First-principles data

According to r²SCAN, from the Fermi surface, cubic perovskite SrNbO3 (Pm-3m) has a mean intraband plasma frequency of 4.83 eV.